DFT results

With optB88-vdW, we obtain for orthorhombic ordered W₀.₅Mo₀.₅Se₂ (Pmma, no. 51) (remark: doubtful) an electron effective mass m* of 0.64 m₀. Calculations on Sn substituting for Al in MgScAlO4 (R3m) (under +0.5% of biaxial strain in the (0001) plane (on the ordered crystal's own axes), 1 in 4) with PBE0 (remark: doubtful) yield a total magnetic moment per cell of 0.500 μB and a maximum site-projected spin moment of 0.143 μB.